Computed values

Q: What does DFT-HSE06 give for Cu4Al [P213] (r2SCAN structure)?
A: The areal ballistic conductance for transport normal to the (001) plane is 0.419 ×10¹⁵ S/m², the areal ballistic conductance for transport normal to the (110) plane is 0.417 ×10¹⁵ S/m² and the areal ballistic conductance for transport normal to the (111) plane is 0.427 ×10¹⁵ S/m².

Task: estimate the DFT-HSE06 result for NaCl-type HgTe (after r2SCAN structural relaxation) (remark: without dispersion, so weakly bound layers or chains may lie too far apart; the lattice has imaginary phonons at 295 K in one or more functionals).
Answer: areal ballistic conductance for transport normal to the (001) plane 0.547 ×10¹⁵ S/m², areal ballistic conductance for transport normal to the (110) plane 0.604 ×10¹⁵ S/m² and areal ballistic conductance for transport normal to the (111) plane 0.616 ×10¹⁵ S/m²

Q: What does LAK give for A15 Mo3Ir (remark: not checked against measurements; the lattice has imaginary phonons at 295 K in one or more functionals)?
A: The areal ballistic conductance for transport normal to the (001) plane is 0.687 ×10¹⁵ S/m², the areal ballistic conductance for transport normal to the (110) plane is 0.747 ×10¹⁵ S/m², the areal ballistic conductance for transport normal to the (111) plane is 0.779 ×10¹⁵ S/m² and the orientation-averaged ballistic conductance per unit area is 0.744 ×10¹⁵ S/m².

Q: What does DFT-r2SCAN give for filled skutterudite LaRu4P12 (after r2SCAN structural relaxation)?
A: The areal ballistic conductance for transport normal to the (001) plane is 0.139 ×10¹⁵ S/m², the areal ballistic conductance for transport normal to the (110) plane is 0.149 ×10¹⁵ S/m² and the areal ballistic conductance for transport normal to the (111) plane is 0.155 ×10¹⁵ S/m².

Q: What does r²SCAN + spin-orbit coupling give for Pd2 Si3 Y3 [Cmcm, #63] (r2SCAN-relaxed structure, a < b < c)?
A: The areal ballistic conductance for transport normal to the (001) plane is 0.123 ×10¹⁵ S/m², the areal ballistic conductance for transport normal to the (100) plane is 0.271 ×10¹⁵ S/m², the areal ballistic conductance for transport normal to the (010) plane is 0.273 ×10¹⁵ S/m², the areal ballistic conductance for transport normal to the (110) plane is 0.268 ×10¹⁵ S/m², the areal ballistic conductance for transport normal to the (101) plane is 0.263 ×10¹⁵ S/m² and the areal ballistic conductance for transport normal to the (011) plane is 0.229 ×10¹⁵ S/m².

Task: estimate the LAK result for Au1 Hf2 [I4/mmm, #139] (after r2SCAN structural relaxation).
Answer: areal ballistic conductance for transport normal to the (001) plane 0.256 ×10¹⁵ S/m², areal ballistic conductance for transport normal to the (100) plane 0.352 ×10¹⁵ S/m², areal ballistic conductance for transport normal to the (110) plane 0.385 ×10¹⁵ S/m², areal ballistic conductance for transport normal to the (101) plane 0.346 ×10¹⁵ S/m² and areal ballistic conductance for transport normal to the (111) plane 0.381 ×10¹⁵ S/m²

Task: estimate the DFT-PBEsol result for L12 Pt3In (after r2SCAN structural relaxation).
Answer: areal ballistic conductance for transport normal to the (001) plane 0.785 ×10¹⁵ S/m², areal ballistic conductance for transport normal to the (110) plane 0.765 ×10¹⁵ S/m² and areal ballistic conductance for transport normal to the (111) plane 0.778 ×10¹⁵ S/m²

Q: What does DFT-HSE06 give for Cd1 Ge1 Li2 [Fm-3m, #225] (after r2SCAN structural relaxation) (remark: the lattice has imaginary phonons at 295 K in one or more functionals)?
A: The areal ballistic conductance for transport normal to the (001) plane is 0.566 ×10¹⁵ S/m², the areal ballistic conductance for transport normal to the (110) plane is 0.621 ×10¹⁵ S/m² and the areal ballistic conductance for transport normal to the (111) plane is 0.626 ×10¹⁵ S/m².

Q: What does DFT-PBEsol give for Ca2 Ge1 In2 Sr1 [Cmcm, #63] (r2SCAN-relaxed structure, a < b < c)?
A: The areal ballistic conductance for transport normal to the (111) plane is 0.340 ×10¹⁵ S/m².

Q: What does DFT-r2SCAN give for Rh8Zn5B4 [Cmmm] (r2SCAN structure, axes c < a < b)?
A: The areal ballistic conductance for transport normal to the (111) plane is 0.513 ×10¹⁵ S/m².

Q: What does LAK give for Ir1 Si1 Zr1 [Pnma, #62] (r²SCAN geometry, b < a < c setting)?
A: The areal ballistic conductance for transport normal to the (001) plane is 0.425 ×10¹⁵ S/m², the areal ballistic conductance for transport normal to the (100) plane is 0.334 ×10¹⁵ S/m², the areal ballistic conductance for transport normal to the (010) plane is 0.429 ×10¹⁵ S/m², the areal ballistic conductance for transport normal to the (110) plane is 0.391 ×10¹⁵ S/m², the areal ballistic conductance for transport normal to the (101) plane is 0.402 ×10¹⁵ S/m² and the areal ballistic conductance for transport normal to the (011) plane is 0.438 ×10¹⁵ S/m².

Task: estimate the LAK result for Ga3 Ni2 [P-3m1, #164] (after r2SCAN structural relaxation).
Answer: areal ballistic conductance for transport normal to the (0001) plane 0.436 ×10¹⁵ S/m², areal ballistic conductance for transport normal to the (10-10) plane 0.582 ×10¹⁵ S/m², areal ballistic conductance for transport normal to the (11-20) plane 0.573 ×10¹⁵ S/m² and areal ballistic conductance for transport normal to the (10-11) plane 0.547 ×10¹⁵ S/m²